| compound | symmetry | observed | functional | result |
|---|---|---|---|---|
| Pd₂Cu₃Hg₄In | P4/mmm | - | GGA-PBEsol | ρ_calc 13.48 g/cm^3; electronic density of states at the Fermi level N(E_F) 0.31 per eV per atom |
| BaNiO3-type BaTiS₃ | - | - | r2SCAN+rVV10 | ρ_calc 4.10 g/cm^3; ΔE vs. competing phases 11 meV atom⁻¹; energy of cohesion 5.24 eV per atom |
| ordered BCl₁.₅I₁.₅ | P6̄ | - | r2SCAN+rVV10 | ρ_calc 3.09 g/cm^3; ΔE vs. competing phases 21 meV atom⁻¹; energy of cohesion 3.21 eV per atom |
| Nb2MoB | Cmcm | - | r²SCAN | ρ_calc 8.62 g/cm^3; ΔE vs. competing phases 42 meV atom⁻¹; electronic density of states at the Fermi level N(E_F) 0.49 per eV per atom |
| K2Zr3OF12 | R-3m | - | r²SCAN | ρ_calc 4.03 g/cm^3; ΔE vs. competing phases -28 meV atom⁻¹; energy of cohesion 5.68 eV per atom |
| CaO | P6₃/mmc | CaO (Fm-3m): cohesive energy = 5.46 eV per atom (atomization enthalpy at 298 K, from measured heats, thermochemical cycle); CaO (lime, cubic, Fm-3m): density = 3.32 g/cm³ | r²SCAN | ρ_calc 3.36 g/cm^3; energy of cohesion 5.52 eV per atom |
| L12 YAl₃ | - | YAl3 (phase not stated): density = 3.613 g/cm³ (X-ray density) | r²SCAN | ρ_calc 3.69 g/cm^3; ΔE vs. competing phases 29 meV atom⁻¹; energy of cohesion 4.16 eV per atom; electronic density of states at the Fermi level N(E_F) 0.27 per eV per atom |
| BiCrS₃ | R3c | - | r2SCAN+rVV10 | ρ_calc 5.70 g/cm^3; ΔE vs. competing phases 92 meV atom⁻¹; energy of cohesion 3.77 eV per atom |